First-principles data

r2SCAN predicts that STeW [P6₃mc, #186] has a calculated bandgap of 0.60 eV.
WC gives the Nᵢ× defect in BC₅Li [Amm2, #38] (28-atom supercell) a DOS within ~0.4 eV of E_F of 0.108 states/eV per atom.
revPBE predicts that a freestanding sheet of MoSSe [P3̄m1, #164] (thickness of 3 layers) (remark: doubtful) has an ionisation energy of 4.45 eV.
PBEsol predicts that AgCdLi₂ [F4̄3m, #216] has a lowest zone-centre optic mode frequency (negative when imaginary) of 124.6 cm^-1.
SCAN gives As₂In₃Sb(100) surface [I4̄m2, #119] (6.6-Å-thick slab) (remark: doubtful: it includes the strain energy of another functional's geometry) a γ_surf of 0.54 J/m².
HSE03 gives Br₃ClK₄ [Pm3̄m, #221] (remark: doubtful: it includes the strain energy of another functional's geometry) a mixing energy relative to KCl and KBr in the Fm3̄m structure of 6.392 meV per atom.
HSE06+D4 gives defect stannite zinc gallium sulfide a calculated minimum direct energy gap of 3.161 eV.
PBE predicts that IrNiSi₂ [Pmc2₁, #26] has a lowest zone-centre optic mode frequency (negative when imaginary) of 115.4 cm^-1.
PBEsol gives the (110) surface of Nb2Cr2CN [P4mm] (6.4 Å film) a vacuum work function of 4.12 eV.
LDA predicts that Mo₂SSe₂Te [P2₁/m, #11] (remark: doubtful: it includes the strain energy of another functional's geometry) has a ΔH_f of -0.67 eV atom⁻¹.
PBEsol gives Cr₃SeTe₂(112̄0) surface [P6̄m2, #187] (3.8-Å-thick slab) a γ_surf of 0.32 J/m².
PBE predicts that RuCoNiSi6 [Imm2] has a ΔH_f of -0.39 eV atom⁻¹.
PBEsol predicts that a freestanding sheet of S₂Se₂SnTi (remark: doubtful: it includes the strain energy of another functional's geometry) has a ΔH_f of -0.73 eV atom⁻¹.
PBEsol predicts that CoFePd₄ [Cm, #8] has a calculated bandgap of 0.00 eV.
HSE06@PBE gives CaSnSr(010) surface [Pnma, #62] (10.3-Å-thick slab) a calculated bandgap of 0.55 eV.
PBE+rVV10L predicts that bcc elemental iron(001) surface [Im3̄m, #229] (21.3-Å-thick slab) (remark: doubtful: it includes the strain energy of another functional's geometry) has a γ_surf of 2.98 J/m². In the lab, Fe (Im-3m) shows a mean surface energy of 1.95 J/m².